{"compound": "4H-silicon carbide", "space_group": "P6_3mc", "system": "P–N defect pair (P_Si–N_i), 4H polytype, charge +1, spin 1/2, on the quasi-cubic site of Si, about C1 symmetry, nucleus: P with 4 C at 1.73 to 1.82 Å, part of the defect, 1.73 Å from the atom with the most spin", "method": "PBEsol on HSE06 geometries", "net spin on the atom (in its Voronoi cell) [electrons]": 0.018}
{"compound": "β-silicon nitride", "space_group": "P6_3/m", "system": "C replacing Si, charge -1, spin 1/2, about C1 symmetry, nucleus: Si with 4 N at 1.72 to 1.75 Å, 2.72 Å from the atom with the most spin", "method": "HSE06", "remark": "this charge is never the stable one", "net spin on the atom (in its Voronoi cell) [electrons]": 0.014, "net s spin on the atom (in its PAW sphere) [electrons]": 0.005, "net p spin on the atom (in its PAW sphere) [electrons]": 0.005, "net d spin on the atom (in its PAW sphere) [electrons]": 0.002}
{"compound": "diamond cubic Si", "space_group": "Fd-3m", "system": "Al on Si's site next to interstitial C, charge 0, spin 1/2, about C2v symmetry, nucleus: Si with 4 Si at 2.34 to 2.36 Å, 5.26 Å from the atom with the most spin, mean of 4 alike", "method": "r2SCAN on HSE06 geometries", "net spin on the atom (in its Voronoi cell) [electrons]": 0.013}
{"compound": "zinc-blende SiGe", "space_group": "F-43m", "system": "B–vacancy defect pair (B_Si–V_Si), an ordered alloy, charge -1, spin 1, about Cs symmetry, nucleus: Ge with 3 Si at 2.42 to 2.43 Å, 3.54 Å from the atom with the most spin, mean of 2 alike", "method": "DD-PBE0 on HSE06 geometries", "net spin on the atom (in its Voronoi cell) [electrons]": 0.285}
{"compound": "HfO2", "space_group": "Pca21", "system": "vacancy of O, charge +1, spin 1/2, on the O site with 3 Hf at a mean 2.10 Å, about C1 symmetry, nucleus: Hf with 6 O at 2.01 to 2.22 Å, 3.95 Å from the atom with the most spin", "method": "PBEsol on HSE06 geometries", "remark": "the electron may be partly the host's own", "net spin on the atom (in its Voronoi cell) [electrons]": 0.144}
{"compound": "α-quartz silica", "space_group": "P3_221", "system": "Al–Cu defect pair (Al_Si–Cu_i), charge +1, spin 1/2, about C1 symmetry, nucleus: Cu with 3 O at 1.86 to 1.99 Å, part of the defect and with the most spin", "method": "DD-PBE0 on HSE06 geometries", "net spin on the atom (in its Voronoi cell) [electrons]": 0.840}
{"compound": "hexagonal lanthanum oxide", "system": "lanthanum–oxygen divacancy (V_La–V_O), charge -2, spin 1/2, on the O site with 4 La at a mean 2.39 Å, about Cs symmetry, nucleus: La with 7 O at 2.37 to 2.73 Å, 6.17 Å from the atom with the most spin", "method": "HSE06", "net spin on the atom (in its Voronoi cell) [electrons]": 0.017, "net p spin on the atom (in its PAW sphere) [electrons]": 0.001, "net d spin on the atom (in its PAW sphere) [electrons]": 0.003, "net f spin on the atom (in its PAW sphere) [electrons]": 0.002}
{"compound": "bixbyite indium oxide", "system": "Y replacing In, charge +1, spin 1/2, on the In site with 6 O at a mean 2.19 Å, about C2 symmetry, nucleus: Y with 6 O at 2.19 to 2.30 Å, part of the defect, 3.69 Å from the atom with the most spin", "method": "r2SCAN on HSE06 geometries", "net spin on the atom (in its Voronoi cell) [electrons]": 0.000}